Simulation summary

NbW2MoS8 (P3m1), +2.4% uniaxial strain along [1-100] / r2SCAN+rVV10 / average strain perpendicular to the loading direction: -0.468 %
rhombohedral Cs4CrGeBr12 (R-3m), [0001] axis strained uniaxially by -3% / PBEsol / average strain perpendicular to the loading direction: 0.810 %
AlB2-type ZrB2, [0001] axis strained uniaxially by -1% / r2SCAN / average strain perpendicular to the loading direction: 0.194 %
tetragonal Mn2Co4AlGe (P4/mmm), [001] axis strained uniaxially by +1.5% / r2SCAN / average strain perpendicular to the loading direction: -0.480 %